Computed values

crystal; symmetry; system; method; remark; lanthanum-139 principal hyperfine constant closest to zero [MHz]; intermediate-magnitude principal value of the ¹³⁹La hyperfine tensor [MHz]; largest-magnitude principal value of the ¹³⁹La hyperfine tensor [MHz]
hexagonal La2O3; P-3m1, trigonal; N at the O position paired with Si at the La position, charge +3, spin 1/2, on the O site with 4 La at a mean 2.39 Å, about C1 symmetry, nucleus: La with 6 O at 2.30 to 2.71 Å and 1 N at 2.71 Å, 2.71 Å from the atom with the most spin; HSE06 hybrid DFT; the isotropic part lacks core polarization; -3.82; -11.2; -13.2